DFT results

Crystal, Space group, Case, Method, Remark, Result
an extra Ti atom in hydrogenated amorphous silicon nitride (SiN:H) with 20% H, -, "charge 0, mean over cells' lowest sites", r2SCAN meta-GGA, this method missed its lab check; the glass is a bond-switching model, distance from Ti to its nearest atom 1.90 Å
Si, Fd-3m, "Ti_Si at the 90° Shockley partial, Burgers vector 1/6⟨112⟩, line along ⟨110⟩, glide plane (111), core structure: glide set, with the single-period reconstruction, one defect per 15.4 Å of line", r2SCAN meta-GGA, -, "distance from Ti to its nearest atom (in the bulk, charge 0) 2.50 Å; Löwdin charge of Ti (in the bulk, charge 0) 0.92 e; relaxation volume (in the bulk, charge 0) 9.2 Å³"